Calculated properties

Compound & Symmetry & Case & Method & Result \\
\hline
YPd$_2$Sn & - & film with its surfaces parallel to the (110) planes, about 7 Å thick & HSE06 & computed band gap 0.0 eV \\
(0001) TiCo$_3$ surface & R-3m, rhombohedral & 6.1 Å film & PET-OMat-S (machine-learned potential) & surface energy 2.2 J/m2 \\